Computed values

Calculations on Ca2PdPt3As4 (calcium palladium platinum arsenide) (P-4m2, no. 115) with r2SCAN yield a color coordinate L* of 75, an a* value of 7, a b* of 16 and a CIELAB chroma C* of 18.
Calculations on Sc2CuAl3 intermetallic (P63/mmc, no. 194) with r2SCAN yield a color coordinate L* of 79, an a* value of -2, a b* of 4 and a CIELAB chroma C* of 5.
Calculations on LiMgCd6 intermetallic (P-6m2, no. 187) with r2SCAN yield a color coordinate L* of 93, an a* value of 1, a b* of -1 and a CIELAB chroma C* of 1.
With r2SCAN, we obtain for ScHfAl (P63/mmc) a color coordinate L* of 72, an a* value of 2, a b* of 2 and a CIELAB chroma C* of 2.